{"formula": "Mg4IrCu", "sg": "I422", "case": "at 10 GPa", "xc": "DFT (PBEsol)", "remark": "without LO-TO splitting", "highest zone-center phonon [cm-1]": 353}
{"formula": "Zr2N2Se", "sg": "P6_3/mmc", "case": "(0001)-plane biaxial strain: +1%, cell clamped out of plane", "xc": "hybrid DFT (HSE06)", "remark": "without LO-TO splitting", "highest zone-center phonon [cm-1]": 669}